Calculated properties

Crystal	Symmetry	Theory	Remark	Result	measured
Ba<sub>3</sub>Y<sub>4</sub>O<sub>9</sub> (02-27) surface	R32	r2SCAN	-	specific surface energy 0.9 J m⁻²	-
PdCoO<sub>2</sub>(0001)/Re(0001), coincidence cell 2	-	r2SCAN+rVV10	-	separation work 6.37 J m⁻²; smallest cross-interface atomic separation 2.70 angstrom; contact potential across the interface -0.410 eV	-
CdS/InP heterojunction on InP(110)	-	HSE06 + spin-orbit coupling	this method failed a lab check: barrier for electrons	CBO (InP − CdS) 0.208 eV	the interface of CdS with InP: conduction band offset 0.56 eV (InP's edge is the higher)
R-3m KYS2(10-14) on Pm-3m SrTiO3(110)	-	r2SCAN+rVV10 with HSE06 band edges	-	VBO (KYS<sub>2</sub> − SrTiO<sub>3</sub>) 1.87 eV; CBO (KYS<sub>2</sub> − SrTiO<sub>3</sub>) 1.79 eV	-
CsCl(100)/BaCu<sub>2</sub>O<sub>2</sub>(001)	-	r2SCAN+rVV10	-	separation work 0.610 J m⁻²; smallest cross-interface atomic separation 2.10 angstrom; interface dipole -2.28 eV	-
Im-3m W(110) on Pca21 HfO2(110), fit 3	-	r2SCAN+rVV10 with HSE06 band edges	this method failed a lab check: a barrier's change between two metals on one substrate	electron barrier height 1.93 eV; hole barrier height 4.11 eV	-
CaIn electrode on amorphous Al<sub>2</sub>O<sub>3</sub>	-	r2SCAN	a learned potential made the glass; this method failed a lab check: effective work function on HfO₂	EWF 3.34 eV	-
As<sub>2</sub>Te<sub>3</sub>(100)/RbErS<sub>2</sub>(10-11), coincidence cell 2	-	r2SCAN+rVV10	-	separation work 0.276 J m⁻²; smallest cross-interface atomic separation 3.12 angstrom; interface dipole 1.09 eV	-
La<sub>8</sub>Ge<sub>5</sub>I	I-4	r2SCAN	-	mass per unit volume 6.35 g/cm3; decomposition energy (negative if stable) 44 meV/atom; cohesive energy of the solid 4.70 eV/atom; N(E<sub>F</sub>) 1.05 per eV per atom	-
amorphous Zr<sub>0.8</sub>Ca<sub>0.2</sub>O<sub>1.8</sub>/GaN	-	r2SCAN with hybrid band edges	a learned potential made the glass; this method failed a lab check: barrier for electrons	CBO (Zr<sub>0.8</sub>Ca<sub>0.2</sub>O<sub>1.8</sub> − GaN) 1.53 eV	-
Pt2Mo-type VNi<sub>2</sub>	-	r2SCAN	-	bulk modulus B<sub>0</sub> 235 GPa	-
Fm-3m TiN(100) on Cmc21 K2Se3(010)	-	r2SCAN+rVV10	-	smallest cross-interface atomic separation 2.64 angstrom; interface dipole -1.19 eV	-
Cmcm Nb2B3(010) on I-42d SiO2(110)	-	r2SCAN+rVV10	-	smallest cross-interface atomic separation 1.99 angstrom	-
IrSc electrode on amorphous ZrO<sub>2</sub>	-	r2SCAN with HSE06 band edges	a learned potential made the glass; doubtful	hole barrier height 4.18 eV	-
Co<sub>2</sub>MnSi(111)/cubic C(111)	-	r2SCAN+rVV10	-	smallest cross-interface atomic separation 1.86 angstrom	-
CuInS<sub>2</sub>(110)/MoO<sub>3</sub>(100) heterointerface	-	r2SCAN+rVV10 with HSE06 band edges	-	VBO (CuInS<sub>2</sub> − MoO<sub>3</sub>) 2.35 eV; CBO (CuInS<sub>2</sub> − MoO<sub>3</sub>) 0.331 eV	-
ThNi<sub>2</sub>(10-10)/MnAs(10-10), coincidence cell 2	-	r2SCAN+rVV10	-	separation work 3.14 J m⁻²; smallest cross-interface atomic separation 2.30 angstrom; contact potential across the interface -0.278 eV	-
LiI(111)/Y<sub>6</sub>WO<sub>12</sub>(10-11), coincidence cell 2	-	r2SCAN+rVV10	-	separation work 1.30 J m⁻²; smallest cross-interface atomic separation 1.77 angstrom; interface dipole 1.09 eV	-
Cu(111)/Hf<sub>2</sub>S(0001)	-	r2SCAN+rVV10	-	separation work 3.95 J m⁻²; smallest cross-interface atomic separation 2.51 angstrom; contact potential across the interface 0.415 eV	-
P6/mmm TaB2(10-11) on P21/c As2Se3(010)	-	r2SCAN+rVV10 with HSE06 band edges	this method failed a lab check: a barrier's change between two metals on one substrate	electron barrier height 0.845 eV; hole barrier height 1.12 eV	-
SrHfO<sub>3</sub>/Sr<sub>0.5</sub>Ca<sub>0.5</sub>Zr<sub>0.25</sub>Ti<sub>0.75</sub>O<sub>3</sub> heterojunction on KTaO<sub>3</sub>(001)	-	a dielectric-dependent hybrid + spin-orbit coupling	this method failed a lab check: barrier for electrons	CBO (Sr<sub>0.5</sub>Ca<sub>0.5</sub>Zr<sub>0.25</sub>Ti<sub>0.75</sub>O<sub>3</sub> − SrHfO<sub>3</sub>) -2.01 eV	-
MgMoN<sub>2</sub>(0001)/Ta<sub>3</sub>N<sub>5</sub>(001)	-	r2SCAN+rVV10	-	separation work 3.10 J m⁻²; smallest cross-interface atomic separation 1.97 angstrom; interface dipole -0.240 eV	-
P3121 Te(10-10) on I41/amd ScPO4(100)	-	r2SCAN+rVV10	-	separation work 0.352 J m⁻²; smallest cross-interface atomic separation 3.13 angstrom; interface dipole -0.638 eV	-
R-3m Sr3P2O8(0001) on P4/nmm BiOCl(001)	-	r2SCAN+rVV10 with HSE06 band edges	-	VBO (Sr<sub>3</sub>P<sub>2</sub>O<sub>8</sub> − BiOCl) 2.59 eV; CBO (Sr<sub>3</sub>P<sub>2</sub>O<sub>8</sub> − BiOCl) 6.76 eV	-